Simulation summary

Crystal	Space group	Functional	Result
BaCaPb	Pnma	MGGAC	theoretical band gap 0.68 eV
C5H8Te3	C2/c	r2SCAN+D3(BJ)	volume per atom 15.1 Å3/atom